When the reaction CH3CHCHCH2* → CH2CHCHCH2* + H* on Rh(100) is calculated with harmonic transition-state theory on optB88-vdW//rev-vdW-DF2 (remark: the same calculation in rev-vdW-DF2 missed its lab check on barriers), the base-10 logarithm of the forward reaction rate constant in s⁻¹ at 200 °C is 9.3, the base-10 logarithm of the forward reaction rate constant in s⁻¹ at 300 °C is 9.8, the base-10 logarithm of the forward reaction rate constant in s⁻¹ at 400 °C is 10.2 and the lg(k_rev/s⁻¹) at 300 °C, site-normalised, unit coverages is 6.1.